## cleavage of the Si-N bond in Si(NH₂)F₂-N(SiH₃)₂ (Si3N4 cluster model) by aqueous F⁻ in the presence of NH₄⁺, 3 more waters included explicitly, 1 mol dm⁻³ etchant with its components already associated, proceeds associatively
r2SCAN-D4/SMD//B3LYP-D4 results
remark: this method missed its lab check; probably overstates the barrier, as another protonated group would leave first; counts from a minimum that may not be reached; ωB97M-V's Si-N barriers are far below those from measured etch rates
ΔG‡ at 25 °C (maximum rise in G from the reactants or any prior on- or off-path minimum): 49.1 kJ/mol
decadic logarithm of the Eyring–Polanyi rate per bond in s⁻¹ at 25 °C with the pre-formed etchant complex at 1 mol dm⁻³: 4.2

## H₃PO₄-aided aqueous reaction of water with the SiGe model cluster SiH₃-GeH₃ that breaks the Si–Ge bond, reactants plus 3 explicit H2O, etchant conc. 1 M, direct non-adduct route
PBE0-D3(BJ)/SMD//B3LYP-D4 results
remark: this method missed its lab check; ωB97M-V's barriers for Ge and SiGe are far above those from measured etch rates
overall free-energy barrier ΔG‡ (25 °C, largest climb from the reactants or any earlier minimum): 116.5 kJ/mol
decadic logarithm of the Eyring–Polanyi rate per bond in s⁻¹ at 25 °C with etchant at 1 mol dm⁻³: -7.6

## B–O scission by aqueous F⁻ in borosilicate glass modeled as the B(OH)₂–OSi(OH)₃ cluster, +1 explicit H₂O, etchant 1 mol/L, alternative associative pathway (not the lowest-barrier one found)
LC-ωPBE-D3(BJ)/SMD//B3LYP-D4 results
remark: this method missed its lab check; with so few waters the barrier may be far off
overall free-energy barrier ΔG‡ (25 °C, largest climb from the reactants or any earlier minimum): 88.1 kJ/mol

## Si-Si bond rupture of SiH(OH)-Si under attack by water (with help from NH₃) in aqueous solution, on an edge of a ten-atom cage of silicon with H caps, as on a (100) face (cluster model), 3 extra explicit H2O, [etchant] = 1 M, associative alternative to the lowest pathway found
ωB97M-V/SMD//B3LYP-D4 results
remark: this method missed its lab check; the vibrations don't confirm a saddle
overall free-energy barrier ΔG‡ (25 °C, largest climb from the reactants or any earlier minimum): 56.0 kJ/mol

## Si–N bond cleavage by F⁻ in the silicon nitride cluster model Si(OH)₃-NHSi(NH₂)₃ in aqueous solution, explicit solvation by 3 further H2O, 1 mol dm⁻³ etchant, by an associative mechanism
PBE0-D3(BJ)/SMD//B3LYP-D4 results
remark: this method missed its lab check; ωB97M-V's Si-N barriers are far below those from measured etch rates
overall free-energy barrier ΔG‡ (25 °C, largest climb from the reactants or any earlier minimum): 70.6 kJ/mol
decadic logarithm of the Eyring–Polanyi rate per bond in s⁻¹ at 25 °C with etchant at 1 mol dm⁻³: 0.4

## H2O-mediated scission of B-O in [BF₃-OSiH₃]⁻ in water, a cluster mimicking borosilicate glass, direct mechanism in pure water, no adduct, 3 extra explicit H2O
r2SCAN-D4/SMD//B3LYP-D4 results
remark: this method missed its lab check
overall free-energy barrier ΔG‡ (25 °C, largest climb from the reactants or any earlier minimum): 147.1 kJ/mol
log₁₀(k_TST/s⁻¹) per bond (pure H₂O, 25 °C): -13.0

## Ge(SiH₃)₂(OH)-SiH₃ + H₂SO₅ reaction in water (Ge–Si bond oxidation, cluster model of SiGe), one-step oxidation mechanism, with 3 additional explicit waters, etchant as a preformed complex at 1 M
ωB97M-V/C-PCM//B3LYP-D4 results
remark: this method missed its lab check; ωB97M-V's barriers for Ge and SiGe are far above those from measured etch rates
overall free-energy barrier ΔG‡ (25 °C, largest climb from the reactants or any earlier minimum): 83.3 kJ/mol
decadic logarithm of the Eyring–Polanyi rate per bond in s⁻¹ at 25 °C with the pre-formed etchant complex at 1 mol dm⁻³: -1.8

## hydrolysis of the Ge–O bond in the GeO₂ cluster model Ge(OH)₃-OGe(OH)₃ by H2O in aqueous solution, associative mechanism, in pure water, 4 extra water molecules treated explicitly
ωB97M-V/SMD//B3LYP-D4 results
remark: this method missed its lab check
overall free-energy barrier ΔG‡ (25 °C, largest climb from the reactants or any earlier minimum): 51.6 kJ/mol
log₁₀(k_TST/s⁻¹) per bond (pure H₂O, 25 °C): 3.8

## the aqueous cleavage of the Ge-O bond of GeF3-OGe(OH)3 (a cluster model of GeO2) by H2O2 (keeping its O-O bond), 3 further explicit waters, etchant at 1 mol/L, associative path
LC-ωPBE-D3(BJ)/SMD//B3LYP-D4 results
remark: this method missed its lab check
ΔG‡ at 25 °C (maximum rise in G from the reactants or any prior on- or off-path minimum): 45.2 kJ/mol
decadic logarithm of the Eyring–Polanyi rate per bond in s⁻¹ at 25 °C with etchant at 1 mol dm⁻³: 4.9

## HF-induced cleavage of the In-O bond in the In(OH)₂(H₂O)-OZn(OH)(H₂O)₂ cluster model of an In, Ga, Zn or Sn oxide (e.g. IGZO or ITO), in aqueous solution, alternative path (not the lowest found) with the incoming ligand adding to the metal first, 3 extra explicit waters, 1 M etchant
PBE0-D3(BJ)/SMD//B3LYP-D4 results
remark: this method missed its lab check; the metal has fewer neighbors than in many solids, so may react far more easily than its film; the metal may hold too few waters; ωB97M-V's barriers on metals are below measured ones; forms with a further bridge, which can be much lower, were left out
overall free-energy barrier ΔG‡ (25 °C, largest climb from the reactants or any earlier minimum): 30.2 kJ/mol

## aqueous cleavage of the Si-O bond of Si(CH₃)₂(OH)-OSiH₃ (a cluster model of a low-k organosilicate) by HO₂⁻ with its O-O bond intact, explicit solvation by 3 further H2O, 1 mol dm⁻³ etchant, by an associative mechanism
ωB97M-V/C-PCM//B3LYP-D4 results
remark: this method missed its lab check
overall free-energy barrier ΔG‡ (25 °C, largest climb from the reactants or any earlier minimum): 55.5 kJ/mol
decadic logarithm of the Eyring–Polanyi rate per bond in s⁻¹ at 25 °C with etchant at 1 mol dm⁻³: 3.1

## Si-H bond cleavage in SiH(SiH₃)₂-H (Si cluster model) by aqueous HF, 2 additional explicit water molecules, 1 M etchant, direct pathway without an adduct, not the lowest path found
ωB97M-V/SMD//B3LYP-D4 results
remark: this method missed its lab check
overall free-energy barrier ΔG‡ (25 °C, largest climb from the reactants or any earlier minimum): 129.1 kJ/mol

## H₃O⁺-assisted Si–O bond scission of Si(OH)F₂-OH by aqueous H₃PO₄, 3 more waters included explicitly, 1 mol dm⁻³ etchant with its components already associated, proceeds associatively
ωB97M-V/C-PCM//B3LYP-D4 results
remark: this method missed its lab check
overall free-energy barrier ΔG‡ (25 °C, largest climb from the reactants or any earlier minimum): 55.1 kJ/mol
decadic logarithm of the Eyring–Polanyi rate per bond in s⁻¹ at 25 °C with the pre-formed etchant complex at 1 mol dm⁻³: 3.1

## two-HF cleavage of the Si–C bond of Si(OH)F₂–CH₂SiH₃ in aqueous solution, a cluster model of either SiC or SiCO, 3 more waters included explicitly, 1 mol dm⁻³ etchant with its components already associated, proceeds associatively
ωB97M-V/C-PCM//B3LYP-D4 results
remark: this method missed its lab check; B3LYP-D4 and ωB97M-V disagree, so the saddle may be misplaced
overall free-energy barrier ΔG‡ (25 °C, largest climb from the reactants or any earlier minimum): 142.8 kJ/mol
decadic logarithm of the Eyring–Polanyi rate per bond in s⁻¹ at 25 °C with the pre-formed etchant complex at 1 mol dm⁻³: -12.2

## aqueous Zr(OH)₃-OZr(OH)₃ + F⁻ reaction (Zr–O cleavage, ZrO₂ cluster model), 1 more explicit water molecule(s), etchant 1 M, mechanism in which the metal first takes up the new group
PBE0-D3(BJ)/SMD//B3LYP-D4 results
remark: this method missed its lab check; the metal has fewer neighbors than in many solids, so may react far more easily than its film; the metal may hold too few waters; with so few waters the barrier may be far off; ωB97M-V's barriers on metals are below measured ones; forms with a further bridge, which can be much lower, were left out
overall free-energy barrier ΔG‡ (25 °C, largest climb from the reactants or any earlier minimum): 58.5 kJ/mol
decadic logarithm of the Eyring–Polanyi rate per bond in s⁻¹ at 25 °C with etchant at 1 mol dm⁻³: 2.5

## Ge-Ge bond oxidation by HO₂⁻ in water (Ge cluster model GeH₂(GeH₃)-GeH₃), one-step oxidation, 1 extra explicit water, 1 M etchant
LC-ωPBE-D3(BJ)/SMD//B3LYP-D4 results
remark: this method missed its lab check; with so few waters the barrier may be far off; ωB97M-V's barriers for Ge and SiGe are far above those from measured etch rates
overall free-energy barrier ΔG‡ (25 °C, largest climb from the reactants or any earlier minimum): 140.8 kJ/mol
decadic logarithm of the Eyring–Polanyi rate per bond in s⁻¹ at 25 °C with etchant at 1 mol dm⁻³: -11.9

## the aqueous oxidation of the Si-Si bond of SiF3-Si(SiH3)(GeH3)2 (a cluster model of SiGe) by HO2⁻, 3 further explicit waters, etchant at 1 mol/L, an alternative to the lowest path found, multistep oxidation
ωB97M-V/C-PCM//B3LYP-D4 results
remark: this method missed its lab check; rough, as a constrained structure stands in for a saddle
overall free-energy barrier ΔG‡ (25 °C, largest climb from the reactants or any earlier minimum): 56.4 kJ/mol

## oxidation by H₂O₂(aq) combined with F⁻ of the germanium-silicon bond in the Ge(SiH₃)₃-SiH₃ cluster used to model SiGe, 3 explicit H2O added, c(etchant) = 1 mol/L, etchant parts already associated, alternative path other than the lowest, multistep oxidation
ωB97M-V/C-PCM//B3LYP-D4 results
remark: this method missed its lab check; rough, as a constrained structure stands in for a saddle; ωB97M-V's barriers for Ge and SiGe are far above those from measured etch rates
overall free-energy barrier ΔG‡ (25 °C, largest climb from the reactants or any earlier minimum): 89.8 kJ/mol

## aqueous cleavage of the Si-O bond of Si(OH)3-OH by water (helped by H2PO4⁻), explicit solvation by 3 further H2O, 1 mol dm⁻³ etchant, by an associative mechanism
ωB97M-V/C-PCM//B3LYP-D4 results
remark: this method missed its lab check
overall free-energy barrier ΔG‡ (25 °C, largest climb from the reactants or any earlier minimum): 59.6 kJ/mol
decadic logarithm of the Eyring–Polanyi rate per bond in s⁻¹ at 25 °C with etchant at 1 mol dm⁻³: 2.4

## the aqueous oxidation of the In-Sb bond of InCl2(H2O)-SbH2 (a cluster model of InSb) by Br2, 3 further explicit waters, etchant at 1 mol/L, multistep oxidation
PBE0-D3(BJ)/SMD//B3LYP-D4 results
remark: this method missed its lab check; rough, as its top isn't a saddle; the metal has fewer neighbors than in many solids, so may react far more easily than its film; the metal may hold too few waters; ωB97M-V's barriers on metals are below measured ones
overall free-energy barrier ΔG‡ (25 °C, largest climb from the reactants or any earlier minimum): 17.9 kJ/mol
decadic logarithm of the Eyring–Polanyi rate per bond in s⁻¹ at 25 °C with etchant at 1 mol dm⁻³: 9.7

## Si-O bond cleavage in Si(OH)₃-OH by H₃PO₄ in aqueous solution, explicit solvation by 6 further H2O, 1 mol dm⁻³ etchant, by an associative mechanism
ωB97M-V/SMD//B3LYP-D4 results
remark: this method missed its lab check
overall free-energy barrier ΔG‡ (25 °C, largest climb from the reactants or any earlier minimum): 66.2 kJ/mol
decadic logarithm of the Eyring–Polanyi rate per bond in s⁻¹ at 25 °C with etchant at 1 mol dm⁻³: 1.2
log_10 of the second-order transition-state theory rate constant per bond in M⁻¹ s⁻¹ (25 °C, dilute limit): 1.2

## aqueous oxidation of the Si-Si bond of SiH(OH)-SiH2 in the ring SiH(OH)(SiH2)5 (a cluster model of amorphous silicon) by H2O2, reactants plus 3 explicit H2O, etchant conc. 1 M, multistep oxidative route
ωB97M-V/SMD//B3LYP-D4 results
remark: this method missed its lab check
overall free-energy barrier ΔG‡ (25 °C, largest climb from the reactants or any earlier minimum): 89.4 kJ/mol
decadic logarithm of the Eyring–Polanyi rate per bond in s⁻¹ at 25 °C with etchant at 1 mol dm⁻³: -2.9
log_10 of the second-order transition-state theory rate constant per bond in M⁻¹ s⁻¹ (25 °C, dilute limit): -2.9

## aqueous cleavage of the Si-O bond of Si(CH3)2(OH)-OH (a cluster model of a low-k organosilicate) by OH⁻, explicit solvation by 3 further H2O, 1 mol dm⁻³ etchant, by an associative mechanism
ωB97M-V/SMD//B3LYP-D4 results
remark: this method missed its lab check
overall free-energy barrier ΔG‡ (25 °C, largest climb from the reactants or any earlier minimum): 61.7 kJ/mol
decadic logarithm of the Eyring–Polanyi rate per bond in s⁻¹ at 25 °C with etchant at 1 mol dm⁻³: 2.0
log_10 of the second-order transition-state theory rate constant per bond in M⁻¹ s⁻¹ (25 °C, dilute limit): 2.0

## aqueous reaction Si(NHSiH₃)(NH₂)₂-NHSiH₃ + H₂PO₄⁻ (Si–N scission, SiN_x cluster model), explicit solvation by 3 further H2O, 1 mol dm⁻³ etchant, by an associative mechanism
ωB97M-V/SMD//B3LYP-D4 results
remark: this method missed its lab check; ωB97M-V's Si-N barriers are far below those from measured etch rates
overall free-energy barrier ΔG‡ (25 °C, largest climb from the reactants or any earlier minimum): 32.6 kJ/mol
decadic logarithm of the Eyring–Polanyi rate per bond in s⁻¹ at 25 °C with etchant at 1 mol dm⁻³: 7.1
log_10 of the second-order transition-state theory rate constant per bond in M⁻¹ s⁻¹ (25 °C, dilute limit): 7.1